Simulation summary

We ran DFT-PBEsol on the Sb(Te) defect (next to 4 Cd) in monoclinic Cd3PbSe2Te2 [Cm, No. 8] (on 1 of 8 sublattice sites) and found that its substitution energy is 1.3 eV. When orthorhombic Au2NiLa [Cmcm, No. 63] is calculated with DFT-PBEsol, the lowest optical phonon at the zone centre (negative if imaginary) is 63.98 cm⁻¹. We ran MACE-MPA-0 (machine-learned potential) on cubic Rh4Fe16MoCr3 [P-43m, No. 215] and found that its shear modulus (Hill average) is 104.6 GPa, its Young's modulus (Hill average) is 264.1 GPa, its highest zone-centre vibration of the computed cell is 307.1 cm⁻¹, its energy of mixing from CrFe4Rh and MoFe4Rh in the F-43m structure is 0.917 meV/atom, its Poisson's ratio (Hill average) is 0.263 and its longitudinal speed of sound in a polycrystal is 6.053 km/s. When the (11-20) trigonal MoW2SiC4 surface [P3m1, No. 156] (4.7 Å thick) is calculated with r2SCAN+SOC, the electron affinity is 4.5 eV. When Nb5WMo4 [P4/mmm] is calculated with DFT-r2SCAN (remark: doubtful), the density of states within about 0.2 eV of the Fermi level is 0.636 states/eV per atom. We ran DFT-PBEsol on the W(Hf) defect in hexagonal InHf2N [P6_3/mmc, No. 194] (on 1 of 16 sublattice sites) and found that its substitution energy is 2.6 eV. We ran DFT-r2SCAN on the neutral V(Zr) defect in tetragonal Zr2CuSb3 [P-4m2, No. 115] (24-atom supercell) and found that its density of states within about 0.4 eV of the Fermi level is 0.504 states/eV per atom. When the Al(Sn) defect (site 2 of 3) in rhombohedral Sn3GeSi6 [R3m, No. 160] (on 1 of 12 sublattice sites) is calculated with DFT (LDA) (remark: doubtful: it includes the strain energy of another functional's geometry), the substitution energy is 0.0 eV. When a (110) thin film of Zn2TiMg (approximately 9 Å thick, with Al on the outermost Mg sites) is calculated with DFT-PBEsol, the density of states within about 0.2 eV of the Fermi level is 0.620 states/eV per atom. We ran DFT-r2SCAN on the (110) tetragonal Ni4Pt5 surface [I4/mmm, No. 139] (17.0 Å thick) and found that its surface energy is 2.0 J/m². We ran TASK on tetragonal Si6C [I-4m2, No. 119] and found that its density of states within about 0.4 eV of the Fermi level is 0.019 states/eV per atom. We ran DFT-HSE06 on As substituting for Bi in Au4InBiSb2 [I4/mmm] (1 in 4) and found that its density of states within about 0.4 eV of the Fermi level is 0.402 states/eV per atom. We ran DFT-HSE06 on monoclinic CrMn4O8 [C2/m, No. 12] (remark: not the ground state) and found that its density of states within about 0.4 eV of the Fermi level is 0.007 states/eV per atom and its largest spin moment on one atom is 4.359 μB. We ran DFT-PBEsol on the neutral V(O) defect (next to 2 Ti and 1 Zr) in orthorhombic Ti2ZrGeO8 [C222, No. 21] (72-atom simulation cell, with respect to the elemental phases) and found that its formation energy is 5.4 eV. We ran DFT-r2SCAN on monoclinic Ni3Pt4Co2 [C2/m, No. 12] and found that its shortest distance between two atoms is 2.410 Å. We ran DFT-r2SCAN on the (11-20) rhombohedral Nb2TaHfC4 surface [R3m, No. 160] (4.8 Å thick) and found that its mean distance to the nearest neighbour is 2.168 Å, its distance between the film's outermost nuclei is 3.193 Å and its shortest distance between two atoms is 2.101 Å. We ran RS-DDH on the Ni(Li) defect (site 2 of 2) in orthorhombic GaLi3Cs2O4 [Ibam, No. 72] (on 1 of 12 sublattice sites) and found that its calculated widest gap near the Fermi level is 3.959 eV, its calculated gap between filled and empty levels is 3.959 eV, its net spin moment of the cell is 1 μB and its largest spin moment on one atom is 0.951 μB. When the Li(W) defect in orthorhombic WHfSi [Pnma, No. 62] (on 1 of 8 sublattice sites) is calculated with DFT (LDA), the density of states within about 0.4 eV of the Fermi level is 0.377 states/eV per atom. We ran HSE06+D3(BJ) on KN2O2SF5 [P21/m] and found that its calculated widest gap near the Fermi level is 5.650 eV and its calculated gap between filled and empty levels is 5.650 eV. When a nanosheet of rhombohedral TaHf2Se6 [R-3, No. 148] (number of layers: 4) is calculated with HSEsol, the work function is 5.0 eV. When the (100) surface of YNiP2 [I-4m2] (5.7 Å film) is calculated with DFT-HSE06, the density of states within about 0.2 eV of the Fermi level is 0.393 states/eV per atom. When the N(O) defect in tetragonal RuCs4O4 [I4/m, No. 87] (on 1 of 16 sublattice sites) is calculated with BEEF-vdW (remark: not the ground state), the net spin moment of the cell is 7 μB and the largest spin moment on one atom is 1.300 μB. When the (001) surface of Mn2Zn5 [C2/c] (10.2 Å film) is calculated with DFT-r2SCAN (remark: not the ground state), the density of states within about 0.2 eV of the Fermi level is 0.446 states/eV per atom, the spin polarisation near the Fermi level is -33.90 % and the largest spin moment on one atom is 4.305 μB. We ran r2SCAN+rVV10 on triclinic MoOBrCl3 [P1, No. 1] and found that its density is 3.482 g/cm³, its mean distance to the nearest neighbour is 2.124 Å, its lattice constant a is 6.257 Å, its lattice constant b is 6.362 Å, its lattice constant c is 7.947 Å and its mean distance from Br to its nearest neighbour is 2.451 Å.